DFT results

Compound; Symmetry; Theory; Result
Ba5In2As6; Pbam; r²SCAN+rVV10; "hull distance 4 meV/atom; cohesion energy 3.83 eV atom⁻¹; density ρ 5.44 g/cm^3"
Cs3LiCr2Cl9; C2/m; r²SCAN+U+rVV10; "electron effective mass along an axis tilted 13 degrees from [10−1] 0.41 m₀; effective electron mass in the b direction 1.7 m₀; electron effective mass at 23° from the normal to the ab plane 1.8 m₀"
CsYMnSe3; Cmcm; r²SCAN+rVV10; "electron DOS mass m_de 4.0 m₀; effective density of states in the conduction band at 300 K 2e+20 cm^-3; separation between the lowest conduction band and the next one of the same spin 0.02 eV; hole effective mass 3.9 m₀; hole DOS effective mass 6.7 m₀; effective density of states for holes at T = 300 K 4.4e+20 cm^-3"
Fe2V3P6O24Te; P1; r²SCAN+U; "Bader partial charge averaged over Fe sites 1.58 e; Bader partial charge averaged over V sites 2.17 e; Bader partial charge averaged over P sites 3.90 e; Bader partial charge averaged over O sites -1.48 e; Bader partial charge averaged over Te sites 2.56 e"
V6IrSi; Pm-3; r2SCAN meta-GGA; "EFG V_zz (V) -2.81 ×10²¹ V/m²; V quadrupolar asymmetry parameter η_Q 0.34; magnitude of the V quadrupole coupling constant 3.53 MHz; highest-frequency V NQR line 0.747 MHz; EFG V_zz (Ir) 0.00 ×10²¹ V/m²; EFG V_zz (Si) 0.00 ×10²¹ V/m²"
Fr2TmAgCl6; Fm-3m; r²SCAN+rVV10; ΔE_f -2.22 eV atom⁻¹
Ba2La2NiW2O12; R-3m; r²SCAN+U; electron effective mass 2.90 m₀
Li2CoW2O8; P-1; r²SCAN+U; "bulk-to-shear modulus ratio 1.94; P-wave velocity V_P 5.41 km/s; S-wave velocity V_S 2.99 km/s; v_m 3.33 km/s; Debye temperature (Θ_D) 454 K; theoretical minimum κ_L 1.3 W/mK"